Simulation summary

With r2SCAN+rVV10, we obtain for SiH3(NiPr2) on unpassivated TiN(100) (undissociated, 0.86 molecules/nm²) a shortest bond from adsorbate H to surface Ti of 1.95 Å, a shortest bond from adsorbate Si to surface N of 1.76 Å, a largest change in Si-H bond length on adsorption of 0.143 Å, a largest change in Si-N bond length on adsorption of 0.053 Å and a largest change in C-N bond length on adsorption of 0.025 Å.
With rev-vdW-DF2, we obtain for Ta(NMe2)5 adsorbed on bare C54-TiSi2(001) (coverage 0.64 per nm², intact) (remark: the thin slab distorts; the surface is metastable, as it has a lower form; at best metastable, as a reacted form is lower in r2SCAN+rVV10) a shortest bond from adsorbate H to surface Ti of 2.19 Å.
With r2SCAN+rVV10, we obtain for SiH4 on the clean TiO2-terminated tetragonal SrTiO3(001) surface (undissociated, 0.83 molecules/nm²) (remark: the real surface's reconstruction is left out) a shortest bond from adsorbate H to surface Ti of 1.87 Å, a shortest bond from adsorbate Si to surface O of 1.67 Å and a largest change in Si-H bond length on adsorption of 0.185 Å.
With r2SCAN+rVV10, we obtain for trisilylamine adsorbed on bare anatase TiO2(101) (undissociated, 0.86 molecules/nm²) (remark: at best metastable, as a reacted form is lower in r2SCAN+rVV10) a shortest bond from adsorbate H to surface Ti of 2.20 Å, a largest change in Si-H bond length on adsorption of 0.020 Å and a largest change in Si-N bond length on adsorption of 0.014 Å.
With rev-vdW-DF2, we obtain for Ti(N(CH3)2)3Cp adsorbed on Si-terminated TiSi(210) (axes b < c < a) a shortest bond from adsorbate H to surface Ti of 2.13 Å, a longest Ti-N bond length within the adsorbate of 1.98 Å, a longest C-N bond length within the adsorbate of 1.46 Å, a longest Ti-C bond length within the adsorbate of 2.43 Å and a longest C-C bond length within the adsorbate of 1.42 Å.